DFT results

DFT (r2SCAN) gives SrMg$_{2}$TeO$_{6}$ (R-3) (under 5 GPa pressure) (remark: without LO-TO splitting) a top optical phonon of 780 cm-1.